DFT results

When orthorhombic La1 Mg2 N4 Nb1 (Pmn21) is calculated with r2SCAN shifted to the HSE06 gap, the zero-frequency electronic refractive index is 2.37, the high-frequency dielectric constant is 5.60, the index of refraction at 589 nm is 2.47, the birefringence in the long-wavelength limit is 0.082, the 589 nm birefringence is 0.094 and the Abbe number Vd is 18.